Computed values

- pristine Rh(111), O atom (in CO; bonded to C; one of 2 alike) of reacted dicobalt hexacarbonyl tert-butylacetylene (split into C10H10Co2O4 (on Rh) and 2 × CO (on Rh)), adsorbed at a surface density of 1.01 × 10¹⁴ per cm²: PBEsol ΔSCF on r²SCAN+rVV10 geometries (remark: not checked against measurements; other products may be lower) core-level O 1s binding-energy shift (relative to O bonded to C in gaseous CCTBA, after adding the adsorbate-free surface's work function) -3.81 eV
- amorphous indium gallium oxide with an atomic In:Ga ratio of 1:1, O atom (neighbours Ga at 1.90 Å (which has 5 O), In at 2.20 Å (5 O), In at 2.23 Å (6 O), In at 2.34 Å (5 O); 3.64 Å from the defect) at an O vacancy holding one H (charge -1; as H on metal; the missing O was bonded to 1 In and 2 Ga; nearest metals Ga at 1.9 Å, Ga at 2.0 Å, In at 2.2 Å, In at 3.1 Å and Ga at 3.2 Å): HSE06 ΔSCF on r²SCAN geometries (remark: not checked against measurements; a learned potential made the glass; it may ionize in a larger cell; metals trap two of the electrons, and in HSE06 such forms are almost never as stable as charge +1; without the cell's charged background, about 0.2 eV higher per unit of positive charge) O 1s core-level binding energy shift relative to the O average in the defect-free film -0.56 eV
- amorphous InGaZnO_x (In/Ga/Zn molar ratio 4/1/1), O atom (neighbours In at 2.08 Å (which has 5 O), In at 2.16 Å (6 O), In at 2.17 Å (6 O), In at 2.50 Å (6 O)), pristine, quenched model 2: LAK ΔSCF on r²SCAN geometries (remark: not checked against measurements; a learned potential made the glass) O 1s core-level binding energy shift relative to the O average in the defect-free film -0.34 eV
- low-density amorphous structure of InGaZnO4 at 5.53 grams per cubic centimetre, O atom (neighbours Ga at 1.83 Å (which has 4 O), In at 2.03 Å (6 O), In at 2.13 Å (5 O); 3.92 Å from the defect) at interstitial H (charge -1; as H on metal; nearest metals Ga at 1.5 Å, Ga at 2.5 Å, Ga at 2.6 Å, Zn at 3.2 Å and Ga at 3.4 Å): r²SCAN ΔSCF (remark: not checked against measurements; a learned potential made the glass; usually not the lowest form at this charge; includes a lasting rearrangement of the glass; without the cell's charged background, about 0.2 eV higher per unit of positive charge) O 1s core-level binding energy shift relative to the O average in the defect-free film -0.29 eV
- amorphous indium gallium oxide with an atomic In:Ga ratio of 1:2, O atom (neighbours Ga at 1.83 Å (which has 5 O), Ga at 1.86 Å (4 O), In at 2.37 Å (3 O); 3.74 Å from the defect) at an O vacancy holding one H (charge -1; as H on metal; the missing O was bonded to 1 In and 3 Ga; nearest metals In at 2.0 Å, Ga at 2.1 Å, Ga at 2.2 Å, Ga at 2.4 Å and Ga at 3.2 Å): LAK ΔSCF on r²SCAN geometries (remark: not checked against measurements; a learned potential made the glass; metals trap two of the electrons, and in HSE06 such forms are almost never as stable as charge +1; without the cell's charged background, about 0.2 eV higher per unit of positive charge) O 1s core-level binding energy shift relative to the O average in the defect-free film -0.33 eV
- Si(110) with an overlayer of SiO2, O atom (bonded to 2 Si at 1.61 to 1.62 Å with an angle of 153°; 2.5 Å from the defect's centre; 4.9 Å into the amorphous SiO2 from the interface) at an O vacancy (charge 0; 5.5 Å into the amorphous SiO2 from the interface) in a stack: r²SCAN ΔSCF on HSE06 geometries (remark: atoms' shifts narrowly missed their lab check; one small model of the interface) ΔEB(O 1s) referenced to the average line position inside the a-SiO2 layer without the defect -0.10 eV
- amorphous InGaZnO_x (In/Ga/Zn molar ratio 1/1/2), O atom (neighbours Zn at 1.92 Å (which has 4 O), Zn at 2.01 Å (3 O), Zn at 2.07 Å (4 O), Zn at 2.14 Å (4 O); 2.5 Å from the defect) at an O vacancy holding one H (charge +1; as H on metal; the missing O was bonded to 1 In and 3 Zn; nearest metals Zn at 1.8 Å, In at 2.1 Å, Zn at 2.3 Å, Zn at 2.5 Å and Zn at 3.6 Å): r²SCAN ΔSCF (remark: not checked against measurements; a learned potential made the glass; without the cell's charged background, about 0.2 eV higher per unit of positive charge) O 1s core-level binding energy shift relative to the O average in the defect-free film 0.53 eV
- α-Al2O3 (R-3c), pair made of a substitutional C impurity at the Al site and a substitutional C impurity at the Al site, charge -2, atom: O with 3 Al at 1.74 to 1.82 Å, 2.0 Å from the defect: r²SCAN ΔSCF (remark: such values missed their lab check) change in oxygen 1s binding energy from its perfect-crystal value -2.07 eV, initial-state contribution to the O 1s core-level shift relative to the perfect crystal -2.26 eV, final-state contribution to the O 1s core-level shift relative to the perfect crystal 0.19 eV
- bare Ru(0001), O atom (bonded to C, and to Ru of the surface; accepting an H bond from O) of intact adsorbed acetylacetone (enol), coverage 0.99 per nm²: r²SCAN ΔSCF on r²SCAN+rVV10 geometries (remark: not checked against measurements) core-level O 1s binding-energy shift (relative to O bonded to C in gaseous Hacac, after adding the adsorbate-free surface's work function) -1.04 eV, initial-state part of the O 1s shift (relative to O bonded to C in gaseous Hacac, after adding the adsorbate-free surface's work function) 1.83 eV, final-state (screening) part of the O 1s shift (relative to O bonded to C in gaseous Hacac, after adding the adsorbate-free surface's work function) -2.87 eV
- amorphous indium zinc oxide with an atomic In:Zn ratio of 1:5, O atom (neighbours Zn at 1.94 Å (which has 3 O), Zn at 2.00 Å (4 O), Zn at 2.00 Å (4 O), Zn at 2.09 Å (4 O); 2.35 Å from the defect) at an O vacancy (charge +2; the missing O was bonded to 4 Zn; nearest metals Zn at 2.0 Å, Zn at 2.4 Å, Zn at 2.4 Å, Zn at 2.5 Å and Zn at 3.2 Å): HSE06 ΔSCF on r²SCAN geometries (remark: not checked against measurements; a learned potential made the glass; includes a lasting rearrangement of the glass; without the cell's charged background, about 0.2 eV higher per unit of positive charge) O 1s core-level binding energy shift relative to the O average in the defect-free film 0.46 eV
- amorphous HfO2 film on amorphous InGaZnO4, O atom (bonded to 1 H at 0.97 Å and 2 In at 2.11 to 2.14 Å; bonded to the added H; 5.0 Å into the amorphous InGaZnO4 from the interface) at interstitial H (charge +1; 5.8 Å into the amorphous InGaZnO4 from the interface) in a stack: r²SCAN ΔSCF on HSE06 geometries (remark: atoms' shifts narrowly missed their lab check; one small model of the interface; includes a wider rearrangement of the stack) ΔEB(O 1s) referenced to the average line position inside the a-InGaZnO4 layer without the defect 1.17 eV
- amorphous InGaZnO_x (In/Ga/Zn molar ratio 4/2/3), O atom (neighbours Ga at 1.86 Å (which has 4 O), Ga at 1.94 Å (6 O), Zn at 1.98 Å (4 O), In at 2.40 Å (6 O); 3.49 Å from the defect) at interstitial H (charge -1; as H on metal; nearest metals Zn at 1.7 Å, In at 2.0 Å, Ga at 2.5 Å, Zn at 3.0 Å and In at 3.1 Å): HSE06 ΔSCF on r²SCAN geometries (remark: not checked against measurements; a learned potential made the glass; usually not the lowest form at this charge; includes a lasting rearrangement of the glass; without the cell's charged background, about 0.2 eV higher per unit of positive charge) O 1s core-level binding energy shift relative to the O average in the defect-free film 0.34 eV
- (111) face of silicon in which each topmost atom carries one OH, O atom (in ClMoO2; bonded to Mo; accepting an H bond from O; one of 2 alike) of the adsorbed product of the step O-H* + MoO2Cl2 → O-MoO2Cl* + HCl, adsorbed at a surface density of 0.87 × 10¹⁴ per cm²: HSE06 ΔSCF on r²SCAN+rVV10 geometries (remark: not checked against measurements; an idealized termination; the product may have lower forms; less sure, as electrons probably drifted into a level that the hole pulls down) chemical shift ΔEb of the oxygen 1s binding energy relative to oxygen bonded to molybdenum in MoO2Cl2 vapour -2.85 eV
- amorphous InGaZnO_x (In/Ga/Zn molar ratio 3/1/2), O atom (of a hydroxyl; neighbours In at 2.12 Å (which has 5 O), In at 2.14 Å (5 O); H at 0.981 Å; 0.98 Å from the defect) at interstitial H (charge +1; as a hydroxyl; nearest metals In at 2.6 Å, In at 2.7 Å, In at 2.7 Å, Zn at 2.9 Å and Ga at 3.0 Å): LAK ΔSCF on r²SCAN geometries (remark: a learned potential made the glass; the structure isn't a minimum in HSE06; without the cell's charged background, about 0.2 eV higher per unit of positive charge) O 1s core-level binding energy shift relative to the O average in the defect-free film 1.58 eV
- hydroxyl-terminated MgO(111) with 13.1 bridging OH groups per square nanometer, O atom (in ClMoO2; bonded to Mo; accepting an H bond from O; one of 2 alike) of the adsorbed product of the step O-H* + MoO2Cl2 → O-MoO2Cl* + HCl, adsorbed at a surface density of 1.09 × 10¹⁴ per cm²: PBEsol ΔSCF on r²SCAN+rVV10 geometries (remark: not checked against measurements; the product may have lower forms; less sure, as electrons probably drifted into a level that the hole pulls down) chemical shift ΔEb of the oxygen 1s binding energy relative to oxygen bonded to molybdenum in MoO2Cl2 vapour -5.09 eV
- monoclinic HfZrO4 (Pc), pair made of interstitial O and interstitial O, polar orthorhombic phase, Hf and Zr in alternate (001) planes, charge 0, on the O site with 2 Zr at 2.04 to 2.16 Å and 1 Hf at 2.13 Å, atom: O with 1 O at 1.46 Å, 2 Zr at 2.10 to 2.14 Å and 1 Hf at 2.66 Å, part of the defect: PBEsol ΔSCF on r²SCAN geometries (remark: such values missed their lab check) O 1s binding energy minus its site-averaged value in the defect-free lattice 2.19 eV
- HfO2/N-incorporated SiO2 on (001) silicon, mean line of the regular O atoms inside the amorphous HfO2 in a stack: r²SCAN ΔSCF on HSE06 geometries (remark: one small model of the interface; includes this model's interface dipole) ΔEB(O 1s) relative to the average inside the amorphous SiO2 on the upper channel face -1.21 eV
- rutile SnO2 (P42/mnm), N on O's site next to Zn on Sn's site, charge +3, atom: O with 1 N at 1.28 Å and 2 Sn at 2.35 to 2.40 Å, 1.3 Å from the defect: PBEsol ΔSCF on r²SCAN geometries (remark: such values missed their lab check; less sure, as charge may have moved towards the hole) change in oxygen 1s binding energy from its perfect-crystal value 3.48 eV
- low quartz (SiO2), Si vacancy defect, charge 0, atom: O with 2 Si at 1.59 Å, 2.5 Å from the defect: PBEsol ΔSCF on r²SCAN geometries (remark: such values missed their lab check) change in oxygen 1s binding energy from its perfect-crystal value -0.23 eV
- amorphous InGaZnO_x (In/Ga/Zn molar ratio 5/1/3), O atom (neighbours Ga at 1.83 Å (which has 5 O), In at 2.10 Å (5 O), In at 2.16 Å (4 O); 3.34 Å from the defect) at an O vacancy (charge 0; the missing O was bonded to 3 In and 1 Zn; nearest metals In at 1.7 Å, In at 1.8 Å, In at 2.7 Å, Zn at 2.7 Å and In at 3.6 Å): HSE06 ΔSCF on r²SCAN geometries (remark: not checked against measurements; a learned potential made the glass) O 1s core-level binding energy shift relative to the O average in the defect-free film -0.29 eV
- amorphous InGaZnO_x (In/Ga/Zn molar ratio 1/3/6), O atom (neighbours Zn at 1.85 Å (which has 3 O), Zn at 1.90 Å (4 O), Zn at 1.94 Å (4 O); 2.64 Å from the defect) at an O vacancy holding one H (charge +1; as H on metal; the missing O was bonded to 1 In, 1 Ga and 1 Zn; nearest metals Ga at 2.0 Å, Zn at 2.3 Å, In at 2.7 Å, Zn at 3.3 Å and Zn at 3.5 Å): LAK ΔSCF on r²SCAN geometries (remark: not checked against measurements; a learned potential made the glass; includes a lasting rearrangement of the glass; without the cell's charged background, about 0.2 eV higher per unit of positive charge) O 1s core-level binding energy shift relative to the O average in the defect-free film -0.08 eV
- (0001)-oriented 4H-SiC with all top-layer Si atoms capped 1:1 by H, O atom (in OH; bonded to H, and to Si of the surface) of reacted atomic O (turned into OH (with H from the slab, on Si)), adsorbed at a surface density of 1.02 × 10¹⁴ per cm²: HSE06 ΔSCF on r²SCAN+rVV10 geometries (remark: not checked against measurements; other products may be lower) shift in O 1s core ionisation energy relative to oxygen attached to 2 H in H2O gas -2.64 eV
- model of the nitrided Ge(001)–GeO2 interface, O atom (bonded to 2 Ge at 1.76 to 1.79 Å with an angle of 126°; 0.3 Å into the Ge from the interface) in a stack: PBEsol ΔSCF on HSE06 geometries (remark: atoms' shifts narrowly missed their lab check; one small model of the interface; includes this model's interface dipole) O 1s chemical shift from the average binding energy in the bulk-like region of the amorphous GeO2 -0.64 eV, O 1s binding energy shift without final-state screening, measured from the average line inside the amorphous GeO2 0.08 eV, final-state contribution to the O 1s core-level shift relative to the mean line inside the amorphous GeO2 -0.72 eV
- amorphous In-Ga-Zn oxide (In:Ga:Zn = 2:2:1), O atom (of a hydroxyl; neighbours Zn at 2.04 Å (which has 5 O), In at 2.23 Å (6 O), In at 2.38 Å (7 O); H at 0.970 Å; 0.97 Å from the defect) at interstitial H (charge +1; as a hydroxyl; nearest metals In at 2.5 Å, In at 2.7 Å, In at 2.7 Å, In at 2.7 Å and Zn at 2.7 Å): LAK ΔSCF on r²SCAN geometries (remark: a learned potential made the glass; includes a lasting rearrangement of the glass; without the cell's charged background, about 0.2 eV higher per unit of positive charge) O 1s core-level binding energy shift relative to the O average in the defect-free film 1.20 eV
- monoclinic ZrO2, pair made of an interstitial H atom and a substitutional Al impurity at the Zr site, charge -2, atom: O with 1 Al at 1.87 Å and 3 Zr at 2.19 to 2.31 Å, 1.9 Å from the defect: PBEsol ΔSCF on r²SCAN geometries (remark: such values missed their lab check) O 1s core-level shift relative to the same site in the perfect crystal -0.68 eV, O 1s binding energy minus its site-averaged value in the defect-free lattice -0.46 eV
- wurtzite ZnO, substitutional Au impurity at the Zn site, charge +1, atom: O with 3 Zn at 2.00 to 2.08 Å and 1 Au at 2.06 Å, 2.1 Å from the defect: r²SCAN ΔSCF (remark: such values missed their lab check) change in oxygen 1s binding energy from its perfect-crystal value 0.77 eV, initial-state contribution to the O 1s core-level shift relative to the perfect crystal 1.29 eV, final-state contribution to the O 1s core-level shift relative to the perfect crystal -0.52 eV
- amorphous In-Ga-Zn oxide (In:Ga:Zn = 10:1:1), O atom (neighbours In at 2.02 Å (which has 5 O), In at 2.04 Å (5 O), In at 2.15 Å (4 O); 3.19 Å from the defect) at an O vacancy (charge 0; the missing O was bonded to 2 In and 1 Ga; nearest metals In at 1.7 Å, In at 1.8 Å, Ga at 2.2 Å, In at 3.6 Å and Zn at 3.8 Å): r²SCAN ΔSCF (remark: not checked against measurements; a learned potential made the glass; it may ionize in a larger cell) O 1s core-level binding energy shift relative to the O average in the defect-free film -0.50 eV
- amorphous Ga-Zn oxide (Ga:Zn = 1:5), O atom (neighbours Ga at 1.90 Å (which has 3 O), Zn at 2.00 Å (4 O), Zn at 2.00 Å (4 O), Zn at 2.03 Å (4 O); 2.86 Å from the defect) at an O vacancy holding one H (charge -1; as H on metal; the missing O was bonded to 1 Ga and 2 Zn; nearest metals Zn at 1.8 Å, Zn at 2.1 Å, Zn at 2.7 Å, Zn at 2.7 Å and Ga at 2.9 Å): HSE06 ΔSCF on r²SCAN geometries (remark: not checked against measurements; a learned potential made the glass; metals trap two of the electrons, and in HSE06 such forms are almost never as stable as charge +1; without the cell's charged background, about 0.2 eV higher per unit of positive charge) O 1s core-level binding energy shift relative to the O average in the defect-free film 0.00 eV
- pristine Cu(111), O atom (bonded to O, and to 2 Cu of the surface; one of 2 alike) of intact adsorbed O3, adsorbed at a surface density of 1.14 × 10¹⁴ per cm²: RPBE ΔSCF on r²SCAN+rVV10 geometries (remark: not checked against measurements; at best metastable, as a reacted form is lower) O 1s XPS chemical shift referenced to O bonded to O in gas-phase O3, with the work function of the surface without adsorbate added -6.20 eV
- amorphous In-Ga-Zn oxide (In:Ga:Zn = 3:1:1), O atom (of those within 4 Å) whose 1s level changes most at an O vacancy holding one H (charge -1; with two electrons trapped on metals): LAK ΔSCF on r²SCAN geometries (remark: not checked against measurements; a learned potential made the glass; without the cell's charged background, about 0.2 eV higher per unit of positive charge; most sites may ionize in a larger cell; some sites include a lasting rearrangement of the glass; most sites are probably less stable than at charge +1) O 1s BE shift vs. the defect-free film's O mean (average of 9 sites) -0.49 eV, lowest O 1s core-level shift among 9 sites, relative to the mean O 1s binding energy of the defect-free film -1.41 eV, highest O 1s core-level shift among 9 sites, relative to the mean O 1s binding energy of the defect-free film 0.33 eV
- (001)-oriented monoclinic HfO2 on amorphous SiO2, O atom (bonded to 1 Si at 1.71 Å and 2 Hf at 2.10 to 2.12 Å; 2.1 Å from the defect's centre; 0.5 Å into the monoclinic HfO2 from the interface) at an O vacancy (charge +2; 2.6 Å into the monoclinic HfO2 from the interface) in a stack: r²SCAN ΔSCF on HSE06 geometries (remark: atoms' shifts narrowly missed their lab check; one small model of the interface) O 1s chemical shift relative to the same atom in the absence of the defect 1.37 eV
- amorphous InGaZnO_x (In/Ga/Zn molar ratio 1/3/2), O atom (neighbours Ga at 1.87 Å (which has 4 O), Zn at 1.95 Å (4 O), In at 2.15 Å (6 O), In at 2.24 Å (6 O)), pristine, quenched model 2: LAK ΔSCF on r²SCAN geometries (remark: not checked against measurements; a learned potential made the glass) O 1s core-level binding energy shift relative to the O average in the defect-free film 0.20 eV